First-principles data

| compound | symmetry | case | method | remark | result |
|---|---|---|---|---|---|
| Cd2HgS2Se | Imm2 | (010) surface, 8.4 Å film | HSEsol | doubtful: it includes the strain energy of another functional's geometry | surface energy 0.34 J/m² |
| VSnS4 | P21/c | (001) surface, 6.2 Å film | HSE12 | - | computed band gap 2.08 eV |
| Ag2 Ba1 Se3 Sn1 Te1 | P1 | Zn_Ag center (site 1 of 2), substituted fraction x = 1/8 | HSE06 hybrid DFT | doubtful | computed widest gap near the Fermi level 0.914 eV |
| Co-Cu-Al compound Co4CuAl5 | P4/mmm | Sn_Al center (site 1 of 3), 4% Sn doping | r2SCAN meta-GGA | - | density of states within about 0.4 eV of the Fermi level 0.442 states/eV per atom |